Within MACE-MPA-0 (machine-learned potential), Bi2RuFeO6 [Cm] is found to have a lowest Γ-point phonon frequency excluding acoustic modes (imaginary reported as negative) of -41.79 cm^-1.

Te2Zr [P-3m1, No. 164] was studied in PBE+D3(BJ), where its DOS near E_F (about ±0.2 eV) equals 0.337 states/eV per atom and its mean magnitude of the group velocity on the Fermi surface equals 5.331 10⁵ m/s.

Within vdW-DF-cx, CdI2-type PtSe2 (-1% biaxial strain parallel to (0001)) is found to have a DOS near E_F (about ±0.2 eV) of 0.245 states/eV per atom, a mean magnitude of the group velocity on the Fermi surface of 4.494 10⁵ m/s, an elastic strain energy of 2.322 meV/atom and an average in-plane stress (tensile positive) of -1.866 GPa.

Within rev-vdW-DF2, HfSSe [P-3m1, No. 164] is found to have an average volume per atom of 23.6 A^3/atom.

CrF6KZn [Imma, No. 74] was studied in PBE+U, where its average volume per atom equals 15.8 A^3/atom.

C3NbTa2 [Ima2, No. 46] was studied in MACE-MPA-0 (machine-learned potential), where its G_Hill equals 56.62 GPa and its VRH Young's modulus equals 158.3 GPa.

Within MACE-MPA-0 (machine-learned potential), Ta2VC3 [P-3m1] (-1.6% uniaxial strain along [0001]) is found to have an elastic strain energy of 3.638 meV/atom and a uniaxial tensile stress (negative in compression) of -6.905 GPa.

Within r2SCAN, a two-dimensional structure of NbS2Se2Ta (biaxially strained in plane by -0.8%) is found to have a DOS near E_F (about ±0.2 eV) of 0.479 states/eV per atom.